Computed values

At the HSE06 hybrid DFT level, Zr substituting for La in HfLa2O5 [#63] (1-in-8 replacement) shows an a of 4.132 angstrom, a b-axis length of 11.88 angstrom, a c of 11.06 angstrom, an average distance from the dopant site to its 6 nearest neighbors of 2.158 angstrom and a per-atom volume change ΔV/V_0 of -3.020 %.

At the r2SCAN meta-GGA level, Ta3Se4 [#176] shows an a of 10.12 angstrom, a c of 3.440 angstrom, a mass density of 9.349 g/cm3, a mean NN distance of 2.608 angstrom and a closest atom–atom distance of 2.588 angstrom.

At the r2SCAN meta-GGA level, Pt substituting for Rh in Ga2NiRhSr [#119] (1-in-5 replacement) shows an a of 4.137 angstrom, a c of 10.91 angstrom, an average distance from the dopant site to its 4 nearest neighbors of 2.463 angstrom and a per-atom volume change ΔV/V_0 of 0.123 %.

At the DFT (PBEsol) level, Cl substituting for O (site 1 of 2) in LaCoO3 [Pnma] (8.33% Cl) shows an a of 5.557 angstrom, a b-axis length of 7.608 angstrom, a c of 5.584 angstrom, an average distance from the dopant site to its 2 nearest neighbors of 2.144 angstrom and a per-atom volume change ΔV/V_0 of 8.850 %.

At the HSE06 hybrid DFT level, Rb4GaI5 [I4] shows an a of 11.53 angstrom, a c of 7.396 angstrom, a mass density of 3.534 g/cm3, a mean NN distance of 3.466 angstrom and a closest atom–atom distance of 3.058 angstrom.

At the r2SCAN meta-GGA level, Br substituting for O (4-fold site) in Ti4O5 [#87] (1-in-20 replacement) shows an a of 6.789 angstrom, a c of 4.108 angstrom, an average distance from the dopant site to its 4 nearest neighbors of 2.528 angstrom and a per-atom volume change ΔV/V_0 of 5.035 %.

At the r2SCAN meta-GGA level, TaMoCuAl8 [Cm] shows an a of 9.300 angstrom, a b-axis length of 3.699 angstrom and a c of 10.11 angstrom.

At the r2SCAN meta-GGA level, Ir substituting for Zn in kesterite Cu2ZnGeS4 [I-4] (1 in 4) shows an a of 5.302 angstrom, a c of 10.55 angstrom, an average distance from the dopant site to its 4 nearest neighbors of 2.324 angstrom and a per-atom volume change ΔV/V_0 of 0.089 %.

At the r2SCAN meta-GGA level, Cu substituting for Al in Al12W [#204] (1-in-48 replacement) shows an a of 7.528 angstrom, an average distance from the dopant site to its 11 nearest neighbors of 2.762 angstrom and a per-atom volume change ΔV/V_0 of -0.449 %.

At the r2SCAN meta-GGA level, Zr2Co2Au [P4/mbm] shows an a of 7.007 angstrom, a c of 3.250 angstrom, a mass density of 10.35 g/cm3, a mean NN distance of 2.606 angstrom and a closest atom–atom distance of 2.572 angstrom.

According to r2SCAN meta-GGA, O substituting for N (site 2 of 3) in In3Sc4N7 [#146] (1-in-14 replacement) has an a of 8.561 angstrom, a c of 7.920 angstrom, an average distance from the dopant site to its 6 nearest neighbors of 2.336 angstrom and a per-atom volume change ΔV/V_0 of 0.132 %.

At the HSE06 hybrid DFT level, ZrCu3NaSe2S2 [#35] shows an a of 8.085 angstrom, a b-axis length of 8.608 angstrom, a c of 5.876 angstrom, a mass density of 4.279 g/cm3, a mean NN distance of 2.447 angstrom and a mean Se–neighbor distance (5 nearest neighbors) of 2.619 angstrom.